Simulation summary

BEEF-vdW predicts that BaGe$_{2}$Ru$_{2}$ (Fddd) (at 6 GPa) has a cell volume per atom of 20.9 Å³ per atom.
GGA-PBEsol predicts that FeO$_{6}$Pb$_{2}$Zn (R3) has a near-Fermi-level density of states (DOS, window half-width ≈ 0.2 eV) of 0.234 states/eV per atom, a spin polarization P close to the Fermi level of -52.23 % and a largest on-site spin moment of 3.650 μ_B.
rSCAN predicts that ordered Sc$_{0.125}$Al$_{0.75}$Ga$_{0.125}$N (P3m1) (+3.6% uniaxial strain along [0001]) has a strong-absorption edge at α = 10 × 10⁴ cm⁻¹ of 4.181 eV, a 589 nm reflectivity of 14.74 %, a RI at 589 nm of 2.246, an imaginary part of the refractive index at 589 nm of 0.000, a RI at 193 nm of 2.703 and an imaginary part of the refractive index at 193 nm of 0.738.
mTASK gives InN (P42/mnm) a hole effective mass m$_{h}$* harmonically averaged over directions of 0.166 m0.